Crystal; Space group; Functional; Remark; Hole mass (harmonic mean over directions) [m_e]
LuSnSbTe4; R3m; r²SCAN+rVV10; doubtful; 0.485